monoclinic MgCd3TeSe3 [Cm] / DFT-PBEsol / a 16.08 angstrom / length of lattice vector b 4.366 angstrom / c 7.534 angstrom / theoretical density 5.161 g/cm^3 / average nearest-neighbor distance 2.637 angstrom / ∠(a, c) of the conventional cell 117.9 degrees
rhombohedral silver lead molybdenum oxide Ag2PbMo2O8 [R-3m] / DFT-PBEsol / V/N 14.9 Å³ per atom